Simulation summary

## diytterbium trisulfide (space group No. 167)
DFT-r2SCAN results
unscreened plasma energy of free electrons: 0.63 eV
lowest plasmon: 18.04 eV
sunlight absorbed by an opaque piece: 79 %
daylight through a 10 nm film: 86 %
mean interband ε2 from 800 to 2500 nm: 9.3

## Pd-In-Bi compound PdIn6Bi2 (space group No. 189)
r2SCAN+rVV10 results
unscreened plasma energy of free electrons: 5.26 eV
least unscreened plasma energy over polarisations: 4.96 eV
lowest plasmon: 11.87 eV
plasmonic quality −ε1/ε2 at 633 nm: 0.71
sunlight absorbed by an opaque piece: 23 %
daylight through a 10 nm film: 13 %

## Ag-Sn compound Ag5Sn3 (space group No. 63)
DFT-r2SCAN results
unscreened plasma energy of free electrons: 5.19 eV
least unscreened plasma energy over polarisations: 5.07 eV
lowest plasmon: 11.35 eV
plasmonic quality −ε1/ε2 at 633 nm: 0.85
sunlight absorbed by an opaque piece: 23 %
daylight through a 10 nm film: 19 %

## La8SiSe4S3 (space group No. 166)
r2SCAN+rVV10 results
unscreened plasma energy of free electrons: 3.38 eV
least unscreened plasma energy over polarisations: 2.79 eV
lowest plasmon: 11.57 eV
sunlight absorbed by an opaque piece: 53 %
daylight through a 10 nm film: 66 %
width of hyperbolic range: 0.00 eV

## zirconium copper arsenide (Zr2CuAs) (space group No. 11)
DFT-r2SCAN results
unscreened plasma energy of free electrons: 3.58 eV
least unscreened plasma energy over polarisations: 2.39 eV
lowest plasmon: 17.33 eV
sunlight absorbed by an opaque piece: 52 %
daylight through a 10 nm film: 30 %
width of hyperbolic range: 0.00 eV

## CaC6 (space group P63/mmc)
DFT-r2SCAN results
unscreened plasma energy of free electrons: 5.99 eV
least unscreened plasma energy over polarisations: 3.40 eV
lowest plasmon: 3.94 eV
width of clear window above plasmon: 0.00 eV
plasmonic quality −ε1/ε2 at 633 nm: 2.8
sunlight absorbed by an opaque piece: 29 %

## Pd-Pt-Cu compound Pd2Pt2Cu (space group No. 166)
DFT-r2SCAN results
unscreened plasma energy of free electrons: 4.40 eV
least unscreened plasma energy over polarisations: 4.09 eV
plasmonic quality −ε1/ε2 at 633 nm: 0.87
sunlight absorbed by an opaque piece: 26 %
daylight through a 10 nm film: 23 %
width of hyperbolic range: 0.00 eV

## ScFeNi2C (space group P4/mmm)
DFT-r2SCAN results
unscreened plasma energy of free electrons: 3.23 eV
least unscreened plasma energy over polarisations: 3.04 eV
lowest plasmon: 10.63 eV
sunlight absorbed by an opaque piece: 50 %
daylight through a 10 nm film: 31 %
width of hyperbolic range: 0.00 eV